ordered Mg$_{0.5}$Cd$_{0.25}$Zn$_{0.25}$O [#121] | r²SCAN | largest principal value of the r2SCAN BTE lattice thermal conductivity tensor at room temperature 25.48 W/m·K
CdCu$_2$SiTe$_2$Se$_2$ [#5], temperature: 300, bands: hse06, carriers: holes, doping: 19 | r2SCAN's bands fitted to HSE06's (with spin-orbit coupling) | energy gap E$_g$ of the band structure used, at the HSE06+SOC level 1.23 eV